Simulation summary

triclinic Ca$_2$Cu$_6$Pt$_7$AuO$_{24}$ (space group P$\bar{1}$, No. 2) | r2SCAN | K$_0$: 211 GPa